Calculated properties

[HSE06] tetragonal Na2MnI5Br [No. 107]: max. atomic spin moment ms = 3.908 Bohr magnetons
[AM05+U+SOC] tetragonal Rb2MnCl4Br2 [No. 139], in the unit cell of K2MnCl4Br2: max. atomic spin moment ms = 3.497 Bohr magnetons, largest single-atom μ_orb (magnitude) = 0.003 Bohr magnetons
[r2SCAN] rhombohedral FeAuF6 [No. 148], (10-10) plane strained biaxially by +1.6%, remaining dimensions unchanged: max. atomic spin moment ms = 3.983 Bohr magnetons, E_strained − E_unstrained = 1.621 meV per atom, average of the two in-plane principal stresses (tension taken as positive) = 1.160 GPa
[HSE06] tetragonal MgNiO2 [No. 141], -1% isotropic strain within the (001) plane (remark: not the ground state): max. atomic spin moment ms = 1.746 Bohr magnetons, E_strained − E_unstrained = 2.272 meV per atom, average of the two in-plane principal stresses (tension taken as positive) = -4.063 GPa
[HSE06] monoclinic Cs2AlVTe4 [No. 5]: max. atomic spin moment ms = 2.069 Bohr magnetons, mixing enthalpy with respect to C2/c CsVTe2 and C2/c CsAlTe2 = -19.73 meV per atom
[r²SCAN+rVV10] magnetite (ferrosoferric oxide) [No. 227], P = 10 GPa (remark: doubtful: the run may have ended in a false, metastable or unconverged electronic or spin state): max. atomic spin moment ms = 3.941 Bohr magnetons [measured: Fe3O4 (Fd-3m) at ambient pressure: ordered moment = 3.82 μB (for Fe, A site, polarized neutron diffraction)]
[PBEsol] monoclinic Rb4IrO4 [No. 12]: max. atomic spin moment ms = 1.273 Bohr magnetons
[HSE06] trigonal CoCu2In2 [No. 156] (remark: doubtful): max. atomic spin moment ms = 2.093 Bohr magnetons